Simulation summary

- OH/H-terminated Si(100)-(2×1) (one of each per dimer, all OH on the same side of the dimer row), band of the Si-O stretch of O bonded to Mo and Si (mixed with the Mo-O stretch of O bonded to Mo and Si; one mode per cell) at the reacting site before the step O-H* + O-MoO2Cl* → (O)2MoO2* + HCl (earlier: MoO2Cl2 binds at O-H and loses Cl as HCl), 1.2 nm² cell: DFT-PBEsol (remark: another conformer than in r2SCAN+rVV10) mean length of the stretching bonds 1.697 Å
- InAlP2 in P-4m2, no. 115, Pd_In: DFT-HSE06 distance from the Pd atom to its nearest neighbour, P (charge +1) 2.37 Å, displacement of the Pd atom from the lattice site (charge +1) 0.02 Å, distance from the Pd atom to its nearest neighbour, P (charge 0) 2.35 Å, displacement of the Pd atom from the lattice site (charge 0) 0.05 Å, distance from the Pd atom to its nearest neighbour, P (charge -1) 2.40 Å, displacement of the Pd atom from the lattice site (charge -1) 0.01 Å
- Ni_3 cluster on the clean wurtzite ZnO(10-10) surface, lowest form found, unreacted with the surface: rev-vdW-DF2 (remark: the same calculation in r2SCAN+rVV10 missed its lab check; the intact adatom is only metastable; rests on an intact structure that is metastable against reacting with the surface) binding energy per atom against isolated adatoms (positive if bound) 0.78 eV, energy to detach one atom as an isolated adatom 1.25 eV
- zircon-type hafnium orthosilicate, P_Si–N_O center, charge -1, spin 1/2, about C1 symmetry, nucleus: O with 1 Si at 1.61 Å and 2 Hf at 2.17 to 2.18 Å, 2.17 Å from the atom with the most spin: DD-PBE0 on HSE06 geometries (remark: this charge is never the stable one; the sign means little, as η is near 1) quadrupole coupling eQVzz/h of ¹⁷O 2.78 MHz
- wurtzite aluminum nitride in P63mc, no. 186, Mg_Al–Mg_Al center, charge 0, spin 1, about Cs symmetry, nucleus: Mg with 4 N at 1.99 to 2.19 Å, part of the defect, 2.19 Å from the atom with the most spin: r2SCAN on HSE06 geometries quadrupole coupling eQVzz/h of ²⁵Mg 19.3 MHz, net spin on the atom (in its Voronoi cell) 0.021 electrons
- the aqueous oxidation of the Si-Si bond of SiF3-SiH3 (a cluster model of silicon) by H2O2 with HF, 3 further explicit waters, etchant at 1 mol/L, its parts already together, multistep oxidation: ωB97M-V/SMD//B3LYP-D4 (remark: this method missed its lab check) electronic energy of the reactant complex relative to the separated reactants -22.5 kJ/mol, electronic energy of the first transition state relative to the separated reactants (Si-O forms and 2 H transfers) -9.5 kJ/mol, electronic energy of the intermediate relative to the separated reactants (adduct) -19.9 kJ/mol, electronic energy of the second transition state relative to the separated reactants (2 Si-O bonds form, Si-Si breaks, O-O breaks and H transfer) 14.4 kJ/mol, electronic energy of the product complex relative to the separated reactants -618.2 kJ/mol
- Si3N4/GaN (polar faces), N atom (bonded to 3 Si at 1.71 to 1.83 Å; 4.8 Å from the defect's centre; 5.3 Å into the amorphous Si3N4 from the interface at the N face (000-1) of GaN) at an N vacancy (charge -1; 5.1 Å into the amorphous Si3N4 from the interface at the Ga face (0001) of GaN) in a stack: r2SCAN ΔSCF on HSE06 geometries (remark: atoms' shifts narrowly missed their lab check; one small model of the interface; includes a wider rearrangement of the stack; atoms move off their sites; a lower structure may be missing) core-level N 1s binding-energy shift (relative to the same atom without the defect) -0.44 eV
- reaction Hf(NH2)Br* + H* → Hf(NH2)* + HBr* on the Hf/N-terminated HfN(100) surface: harmonic transition-state theory on r2SCAN+rVV10//rev-vdW-DF2 (remark: the same calculation in rev-vdW-DF2 missed its lab check on barriers; freeing the products takes more than this barrier; the path's real top is probably higher; probably too high; only an estimate, as no saddle converged; a reactant or product has no intact minimum) log10 of the forward rate constant in s⁻¹ (200 °C, per site at unit coverages) -25.6, log10 of the forward rate constant in s⁻¹ (300 °C, per site at unit coverages) -18.6, log10 of the forward rate constant in s⁻¹ (400 °C, per site at unit coverages) -13.6